Task: estimate the optB88-vdW result for a nanosheet of Hf2ZrS6.
Answer: E_vac − E_VBM 6.8 eV

Task: estimate the PET-OMat-S (machine-learned potential) result for ordered Mg0.5Cd0.5S(11-20) (R3m) (6.1-Å-thick slab).
Answer: γ_surf 0.5 J/m²